DFT results

Crystal & Space group & System & Functional & Computed electronic band gap [eV] \\
\hline
TaWS2Te2 & P3m1 & -1.2% biaxial strain in the (0001) plane & HSE06+D3(BJ) & 0.00 \\
PdNiIn4 & P4/mmm & on the lattice of PdAuIn4 & HSE12s+SOC & 0.00 \\
Zr4PtCu & I422 & +2% biaxial strain in the (100) plane & BEEF-vdW & 0.00 \\
YPd$_2$Al$_3$ & P6/mmm & - & GGA-PBEsol & 0.00 \\